Computed values

Within optB88-vdW//rev-vdW-DF2, the reaction HCOOH* → HCOO* + H* on Ru(0001) precovered with 1.3 cod per nm² (1.59 nm² cell, cod: 1,5-cyclooctadiene) (remark: the same calculation in rev-vdW-DF2 missed its lab check on clean surfaces' barriers) is found to have an intrinsic activation energy of the surface step, from the adsorbed reactant of 0.22 eV and a reverse activation barrier from the separately adsorbed products of 1.35 eV. the reaction Al(N(CH3)2)(C2H5)2* → Al(C2H5)2* + N(CH3)2* on Al-terminated D023-ZrAl3(110) was studied in rev-vdW-DF2 (remark: this method missed its lab check; a stray imaginary mode, so a lower structure may lie near; a reactant or product has no intact minimum; further bonds break past the saddle), where its intrinsic activation energy of the surface step, from the adsorbed reactant equals 0.60 eV and its E_TS − E(gas-phase reactant) equals -1.53 eV. Within optB88-vdW//rev-vdW-DF2, N(CH₃)₂* dissociation to CH₃NCH₂* + H* over Si-precovered, Si-terminated TaSi₂(101̄2) (11.8 adatoms/nm²) (in-plane cell area 1.53 nm²) (remark: the same calculation in rev-vdW-DF2 missed its lab check on clean surfaces' barriers) is found to have an intrinsic activation energy of the surface step, from the adsorbed reactant of 1.40 eV, a reverse activation barrier from the separately adsorbed products of 1.63 eV and a transition-state destabilisation relative to the clean surface, both energies referenced to the gas (positive = less stable) of -0.06 eV. Within rev-vdW-DF2, the reaction AlH3(N(CH3)3)* → AlH3* + N(CH3)3* on Rh(111) precovered with 1.9 acac per nm² (1.57 nm² cell, acac: acetylacetonate) (remark: this method missed its lab check on clean surfaces' barriers; it may split as it lands; the barrier may be too high, as the path starts above the reactants' lowest state; only an estimate, as no saddle converged) is found to have an intrinsic activation energy of the surface step, from the adsorbed reactant of 2.18 eV.